Computed values

r²SCAN gives an In atom (neighbours O at 2.02, 2.08, 2.13, 2.14 and 2.27 Å; nearest metal Zn at 3.02 Å; 1.92 Å from the defect) at an O vacancy (charge +2; the missing O was bonded to 3 In; nearest metals In at 1.9 Å, In at 2.1 Å, In at 3.0 Å, In at 3.6 Å and In at 3.7 Å) in non-crystalline In-Zn oxide of metal composition In:Zn = 5:1 (remark: not checked against measurements; a learned potential made the glass; includes a lasting rearrangement of the glass; without the cell's charged background, about 0.2 eV higher per unit of positive charge; with the core hole its sign may differ) an initial-state In 1s binding-energy shift (relative to its element's mean in the defect-free film) of -0.15 eV and an initial-state In 1s binding-energy shift (relative to the same atom without the defect) of -0.36 eV.

r²SCAN predicts that an In atom (bonded to 6 O; to 5 O without the defect; 2.98 Å from the defect) at interstitial H (charge -1; as a hydroxyl; nearest metals In at 2.3 Å, In at 2.6 Å, In at 2.7 Å, In at 2.9 Å and In at 3.0 Å) in In$_2$O$_3$ (amorphous) (remark: not checked against measurements; a learned potential made the glass; metals trap two of the electrons, and in HSE06 such forms are almost never as stable as charge +1; includes a lasting rearrangement of the glass; without the cell's charged background, about 0.2 eV higher per unit of positive charge; with the core hole its sign may differ) has an initial-state In 1s binding-energy shift (relative to its element's mean in the defect-free film) of -0.13 eV and an initial-state In 1s binding-energy shift (relative to the same atom without the defect) of -0.38 eV.

r²SCAN predicts that an In atom (bonded to 6 O; to 7 O without the defect; 2.26 Å from the defect) at an O vacancy holding one H (charge +1; as H on metal; the missing O was bonded to 2 In and 2 Ga; nearest metals Ga at 1.6 Å, In at 2.2 Å, In at 2.3 Å, Ga at 2.6 Å and Ga at 3.6 Å) in amorphous In-Ga oxide (In:Ga = 1:1) (remark: not checked against measurements; a learned potential made the glass; without the cell's charged background, about 0.2 eV higher per unit of positive charge; with the core hole its sign may differ) has an initial-state In 1s binding-energy shift (relative to its element's mean in the defect-free film) of 0.09 eV and an initial-state In 1s binding-energy shift (relative to the same atom without the defect) of 0.30 eV.

r²SCAN predicts that an In atom (bonded to 5 O; 2.75 Å from the defect) at interstitial H (charge -1; as a hydroxyl; nearest metals Ga at 2.6 Å, In at 2.7 Å, In at 2.7 Å, In at 2.8 Å and Ga at 3.0 Å) in non-crystalline In-Ga oxide of metal composition In:Ga = 2:1 (remark: not checked against measurements; a learned potential made the glass; it may ionize in a larger cell; metals trap two of the electrons, and in HSE06 such forms are almost never as stable as charge +1; without the cell's charged background, about 0.2 eV higher per unit of positive charge; with the core hole its sign may differ) has an initial-state In 1s binding-energy shift (relative to its element's mean in the defect-free film) of -0.20 eV and an initial-state In 1s binding-energy shift (relative to the same atom without the defect) of 0.11 eV.

r²SCAN gives an In atom (with a share of the trapped electrons; neighbours O at 2.23, 2.25, 2.25, 2.27 and 2.35 Å; nearest metal Zn at 2.96 Å; 1.68 Å from the defect) at an O vacancy (charge 0; the missing O was bonded to 2 In and 1 Zn; nearest metals In at 1.7 Å, In at 1.9 Å, Zn at 2.0 Å, Zn at 2.9 Å and Ga at 3.6 Å) in amorphous InGaZnO_x (In/Ga/Zn molar ratio 2/1/2) (remark: not checked against measurements; a learned potential made the glass; with the core hole its sign may differ) an initial-state In 1s binding-energy shift (relative to its element's mean in the defect-free film) of 0.14 eV and an initial-state In 1s binding-energy shift (relative to the same atom without the defect) of 0.71 eV.

r²SCAN gives an In atom (bonded to 5 O; 3.91 Å from the defect) at interstitial H (charge +1; as a hydroxyl; nearest metals Zn at 2.4 Å, Zn at 2.4 Å, Zn at 2.4 Å, Zn at 2.6 Å and In at 2.7 Å) in amorphous InGaZnO_x (In/Ga/Zn molar ratio 1/1/4) (remark: not checked against measurements; a learned potential made the glass; includes a lasting rearrangement of the glass; without the cell's charged background, about 0.2 eV higher per unit of positive charge; with the core hole its sign may differ) an initial-state In 1s binding-energy shift (relative to its element's mean in the defect-free film) of -0.18 eV and an initial-state In 1s binding-energy shift (relative to the same atom without the defect) of 0.12 eV.

r²SCAN gives an In atom (bonded to 6 O; 3.46 Å from the defect) at an O vacancy holding one H (charge +1; as H on metal; the missing O was bonded to 3 In and 1 Zn; nearest metals Zn at 2.0 Å, In at 2.1 Å, In at 2.2 Å, In at 2.8 Å and In at 3.5 Å) in non-crystalline In-Zn oxide of metal composition In:Zn = 2:1 (remark: not checked against measurements; a learned potential made the glass; without the cell's charged background, about 0.2 eV higher per unit of positive charge; with the core hole its sign may differ) an initial-state In 1s binding-energy shift (relative to its element's mean in the defect-free film) of 0.12 eV and an initial-state In 1s binding-energy shift (relative to the same atom without the defect) of 0.03 eV.

r²SCAN predicts that an In atom (bonded to 7 O; 3.17 Å from the defect) at interstitial H (charge -1; as H on metal; nearest metals In at 1.9 Å, In at 2.0 Å, Ga at 2.7 Å, In at 3.2 Å and In at 3.2 Å) in non-crystalline In-Ga oxide of metal composition In:Ga = 3:1 (remark: not checked against measurements; a learned potential made the glass; usually not the lowest form at this charge; includes a lasting rearrangement of the glass; without the cell's charged background, about 0.2 eV higher per unit of positive charge; with the core hole its sign may differ) has an initial-state In 1s binding-energy shift (relative to its element's mean in the defect-free film) of 0.36 eV and an initial-state In 1s binding-energy shift (relative to the same atom without the defect) of 0.04 eV.

r²SCAN predicts that an In atom (bonded to 6 O; 3.24 Å from the defect) at interstitial H (charge -1; as a hydroxyl; nearest metals Zn at 2.3 Å, In at 2.5 Å, Ga at 2.8 Å, In at 3.0 Å and Zn at 3.2 Å) in amorphous InGaZnO_x (In/Ga/Zn molar ratio 5/1/6) (remark: not checked against measurements; a learned potential made the glass; it may ionize in a larger cell; metals trap two of the electrons, and in HSE06 such forms are almost never as stable as charge +1; includes a lasting rearrangement of the glass; without the cell's charged background, about 0.2 eV higher per unit of positive charge; with the core hole its sign may differ) has an initial-state In 1s binding-energy shift (relative to its element's mean in the defect-free film) of -0.47 eV and an initial-state In 1s binding-energy shift (relative to the same atom without the defect) of -0.13 eV.

r²SCAN gives an In atom (with a share of the trapped electrons; neighbours O at 2.19, 2.22, 2.23 and 2.23 Å; nearest metal Zn at 3.05 Å; 2.12 Å from the defect) at an O vacancy (charge 0; the missing O was bonded to 1 In and 3 Zn; nearest metals In at 2.1 Å, Zn at 2.2 Å, Zn at 2.5 Å, Zn at 2.7 Å and Zn at 3.1 Å) in non-crystalline In-Zn oxide of metal composition In:Zn = 1:5 (remark: not checked against measurements; a learned potential made the glass; it may ionize in a larger cell; with the core hole its sign may differ) an initial-state In 1s binding-energy shift (relative to its element's mean in the defect-free film) of 0.10 eV and an initial-state In 1s binding-energy shift (relative to the same atom without the defect) of 0.04 eV.

r²SCAN gives an In atom (with a share of the trapped electrons; neighbours O at 2.11, 2.17 and 2.20 Å; nearest metal In at 2.98 Å; 2.42 Å from the defect) at interstitial H (charge -1; as a hydroxyl; nearest metals Zn at 2.2 Å, In at 2.4 Å, In at 2.6 Å, In at 2.8 Å and Ga at 3.3 Å) in amorphous InGaZnO_x (In/Ga/Zn molar ratio 2/3/1) (remark: not checked against measurements; a learned potential made the glass; metals trap two of the electrons, and in HSE06 such forms are almost never as stable as charge +1; without the cell's charged background, about 0.2 eV higher per unit of positive charge; with the core hole its sign may differ) an initial-state In 1s binding-energy shift (relative to its element's mean in the defect-free film) of 0.34 eV and an initial-state In 1s binding-energy shift (relative to the same atom without the defect) of 0.38 eV.

r²SCAN gives an In atom (bonded to 5 O; 2.83 Å from the defect) at interstitial H (charge +1; as a hydroxyl; nearest metals Ga at 2.5 Å, In at 2.6 Å, In at 2.8 Å, In at 3.1 Å and In at 3.3 Å) in amorphous InGaZnO_x (In/Ga/Zn molar ratio 3/2/1) (remark: not checked against measurements; a learned potential made the glass; without the cell's charged background, about 0.2 eV higher per unit of positive charge; with the core hole its sign may differ) an initial-state In 1s binding-energy shift (relative to its element's mean in the defect-free film) of 0.27 eV and an initial-state In 1s binding-energy shift (relative to the same atom without the defect) of 0.15 eV.